{"compound": "CdBe4S3Te2", "space_group": "Imm2", "method": "DFT (r2SCAN)", "B0 [GPa]": 72}
{"compound": "SnRu₂Y₃", "space_group": "P4/mmm", "method": "PET-OMat-S (machine-learned potential)", "B0 [GPa]": 86}
{"compound": "Al₃In₄As₄Sb₃", "space_group": "R3m", "method": "PET-OMAD-S (machine-learned potential)", "B0 [GPa]": 51}
{"compound": "Bi₂ScSb", "space_group": "Cmc2₁", "method": "DFT (r2SCAN)", "B0 [GPa]": 52}